Simulation summary

Crystal  System  Theory  Remark  Result
organosilicate glass (SiCOH) with CH2 as a quarter of its bridges (modelled as Si32C16O48H32)  reaction Si-C + H2S → Si-SH + H-C of one molecule with one Si-C bond, at one 1.85 Å bond picked as typical, with the attacked Si bonded to 2 O and 2 C, and the leaving C to 2 H and 2 Si at angles of 110°, 110° and 111° to the bond  r2SCAN+rVV10  this method missed its lab check on reaction energies; the glass is a bond-switching model  ΔG$_r$ (T = 25 °C, p$_i$ = 1 bar for every gas) 0.96 eV; ΔG$_r$ (T = 400 °C, p$_i$ = 1 bar for every gas) 1.55 eV; ΔG$_r$ (T = 900 °C, p$_i$ = 1 bar for every gas) 2.29 eV
hydrogenated amorphous SiC with 42 atomic percent hydrogen (simulated as Si$_{40}$C$_{44}$H$_{60}$)  reaction Si-CH3 + H2S → Si-SH + CH4 of one molecule with one Si-CH3 bond, at one 1.85 Å bond picked for a low transition state, with the attacked Si bonded to 4 C, and the leaving C to 3 H and 1 Si at angles of 105°, 111° and 116° to the bond  r2SCAN+rVV10  this method missed its lab check on reaction energies; the glass is a bond-switching model  ΔG of reaction with the byproduct outgassed at 25 °C, 1 bar per gas -0.62 eV; ΔG of reaction with the byproduct outgassed at 400 °C, 1 bar per gas -0.56 eV; ΔG of reaction with the byproduct outgassed at 900 °C, 1 bar per gas -0.48 eV
ZnSnO$_3$ (amorphous)  reaction Zn-O + HF → Zn-F + H-O of one molecule with one Zn-O bond, at one 2.09 Å bond picked as typical, with the attacked Zn bonded to 5 O, and the leaving O to 2 Sn and 1 Zn at angles of 97° and 122° to the bond  r2SCAN+rVV10  this method missed its lab check on reaction energies; a learned potential made the glass; other bonds change too; the search is unsure in glasses with a metal; the molecule falls apart with no barrier; the attacked bond doesn't fully break; includes a lasting rearrangement of the glass  ΔG$_r$ (T = 25 °C, p$_i$ = 1 bar for every gas) 0.79 eV; ΔG$_r$ (T = 400 °C, p$_i$ = 1 bar for every gas) 1.38 eV; ΔG$_r$ (T = 900 °C, p$_i$ = 1 bar for every gas) 2.15 eV
amorphous SiO_x (x = 1.75) in a supercell of composition Si$_{40}$O$_{70}$  reaction Si-O + H2 → Si-H + H-O of one molecule with one Si-O bond, at one 1.65 Å bond picked for a low transition state, with the attacked Si bonded to 2 O and 2 Si, and the leaving O to 2 Si at an angle of 146° to the bond  r2SCAN+rVV10  this method missed its lab check on reaction energies; the glass is a bond-switching model  ΔG$_r$ (T = 25 °C, p$_i$ = 1 bar for every gas) 1.71 eV; ΔG$_r$ (T = 400 °C, p$_i$ = 1 bar for every gas) 2.15 eV; ΔG$_r$ (T = 900 °C, p$_i$ = 1 bar for every gas) 2.75 eV